DFT results

FrSc5S8 (C2/m)
functional: r2SCAN
effective hole mass along a direction 4° from the a axis: 0.41 m0
hole effective mass along b: 0.80 m0
hole mass 4° off the ab-plane normal: 6.7 m0

Rb2K2HgAs2 (R-3m)
functional: r²SCAN+rVV10
m* of holes parallel to the (001) plane: 2.3 m0
effective hole mass along the crystallographic c axis: 3.0 m0

C22H26Br2N2O2 (P-1)
functional: r²SCAN+rVV10
m_h* (17° from b*): 11 m0
effective mass of holes at 20° to the c-axis: 13 m0
hole effective mass at 19° from the normal to the bc plane: 36 m0

C13H21BrN2O (P-1)
functional: r²SCAN+rVV10
effective hole mass along a direction 18° from the a axis: 16 m0
hole effective mass at 11° from the b axis: 24 m0

Na2Mn2Cl3F3 (R32)
functional: r²SCAN+U
m* of holes parallel to the (001) plane: 11 m0
effective hole mass along the crystallographic c axis: 6.8 m0

GaSeF (Pnnm)
functional: r²SCAN+rVV10
hole effective mass along b: 0.50 m0
a-axis hole effective mass: 3.3 m0
effective hole mass along the crystallographic c axis: 6.3 m0

Tl3Ho3PaS8 (R-3m)
functional: r²SCAN+rVV10
effective hole mass along the crystallographic c axis: 25 m0

Ba6W2ON6 (R-3)
functional: r2SCAN
m* of holes parallel to the (001) plane: 1.9 m0
effective hole mass along the crystallographic c axis: 1.7 m0

C24H16Mo3N4O9 (C2)
functional: r²SCAN+rVV10
hole mass 15° off the ab-plane normal: 2.2 m0
hole effective mass along b: 7.9 m0
effective hole mass along a direction 15° from the a axis: 47 m0

Sr5InSe6 (C2/m)
functional: r²SCAN+rVV10
a-axis hole effective mass: 4.0 m0
hole effective mass along b: 5.2 m0
hole effective mass perpendicular to the ab plane: 6.1 m0

Pa(SO4)2Br (P-3m1)
functional: r2SCAN
m* of holes parallel to the (001) plane: 7.5 m0
effective hole mass along the crystallographic c axis: 40 m0

TlPdPaS3 (Cmcm)
functional: r²SCAN+rVV10
effective hole mass along the crystallographic c axis: 1.0 m0
hole effective mass along b: 1.7 m0
a-axis hole effective mass: 2.7 m0

C12H13BrO3 (P21)
functional: r²SCAN+rVV10
hole effective mass along b: 6.6 m0
hole effective mass at 2° from the normal to the bc plane: 8.7 m0
effective mass of holes at 2° to the c-axis: 45 m0

CdHCl (P21/c)
functional: r2SCAN
hole effective mass along b: 0.57 m0
effective hole mass along a direction 3° from the a axis: 1.5 m0
hole mass 3° off the ab-plane normal: 1.7 m0

Sr3TeO4Br2 (Amm2)
functional: r2SCAN
hole effective mass along b: 2.4 m0
a-axis hole effective mass: 2.5 m0
effective hole mass along the crystallographic c axis: 14 m0

BiMg2InO6 (R3)
functional: r2SCAN
m* of holes parallel to the (001) plane: 3.7 m0
effective hole mass along the crystallographic c axis: 3.6 m0